extra potassium atom in porous organosilicate glass (SiCOH) with a 2:3 methyl-to-Si ratio, charge +1, mean over cells | r2SCAN (remark: the glass is a bond-switching model) | Bader charge of K at the transition state of migration 0.94 e | net spin moment at the transition state of migration 0 Bohr magnetons | distance from K to its nearest atom at the transition state of migration 2.67 angstrom | E_strain of the glass (transition state of migration) 0.31 eV